Calculated properties

crystal  space group  case  theory  remark  result
Cd4SSe2Te  I-42m  -  PET-OMAD-S (machine-learned potential)  -  volume per atom 28.6 Å3/atom
Ag3SbF12  P-1  neutral F vacancy (site 6 of 6), 32-atom cell  DFT-PBEsol  -  mean outward displacement of first-shell atoms from the defect site 0.307 Å; greatest distance moved by any host atom 1.414 Å
(0001) MnFe$_{4}$ surface  R$\bar{3}$m  8.0 Å thin film  DFT-HSE06  -  theoretical band gap E$_{g}$ 0.00 eV
Mn2FeB2  P4/mbm  (101) surface, 6.4 Å film  HISS  doubtful: it includes the strain energy of another functional's geometry  surface formation energy 2.56 J m-2
Zn2VO4  Imma  -  r²SCAN+D3(BJ)  -  maximum local spin moment 0.874 Bohr magnetons
Y$_{6}$As$_{5}$Bi  C2/m  H$_{i}^{0}$ defect, relative to the pure elements, supercell of 36 atoms  DFT (LDA)  doubtful: it includes the strain energy of another functional's geometry  defect formation enthalpy ΔH$_{f}$ 0.65 eV
Au8In3  C2/m  neutral Ne interstitial, 33-atom cell  DFT-r2SCAN  -  density of states N(E) averaged over approximately E$_{F}$ ± 0.4 eV 0.267 states/eV per atom
Hg$_{2}$Zn$_{2}$S$_{2}$TeSe  Cm  -  DFT-PBEsol  -  maximum phonon frequency at Γ (simulation cell) 269.0 cm^-1; mixing energy relative to HgZnSSe and HgZnSTe in the Cm structure 5.655 meV atom⁻¹